Calculated properties

According to r²SCAN, a neutral Nb antisite on the vanadium site (Nb_V) in Nb2VN3 (R32) (calculated in a cell of 24 atoms) has a near-Fermi-level density of states (DOS, window half-width ≈ 0.4 eV) of 0.145 states/eV per atom.